Computed values

| crystal | space group | functional | remark | result |
|---|---|---|---|---|
| FrFe2Br8 | C2/m | r2SCAN+U+rVV10 | - | ⟨V_Bader⟩(Fr) 41.9 Å³; ⟨V_Bader⟩(Fe) 12.0 Å³; ⟨V_Bader⟩(Br) 39.1 Å³ |
| MnAlGeO5 | Pnnm | r2SCAN+U | - | mean Bader charge on manganese atoms 1.86 e; mean Bader charge on aluminum atoms 2.59 e; mean Bader charge on germanium atoms 2.52 e; mean Bader charge on oxygen atoms -1.39 e |
| Hf4IrCu | P4/mmm | r²SCAN | metallic, and in good metals electrons carry most of the heat | B/G 2.35; longitudinal speed of sound 4.00 km s⁻¹; shear wave velocity 2.08 km s⁻¹; mean acoustic wave velocity 2.33 km s⁻¹; Debye temperature 262 K; minimum lattice thermal conductivity 0.65 W m-1 K-1 |
| LaSc3Te6 | P21/m | r2SCAN+rVV10 | - | 44 component of the elastic stiffness tensor in Voigt notation 31.2 GPa; 55 component of the elastic stiffness tensor in Voigt notation 26.9 GPa; 66 component of the elastic stiffness tensor in Voigt notation 24.1 GPa; 15 component of the elastic stiffness tensor in Voigt notation 4.6 GPa; 25 component of the elastic stiffness tensor in Voigt notation 2.7 GPa; 35 component of the elastic stiffness tensor in Voigt notation -6.1 GPa |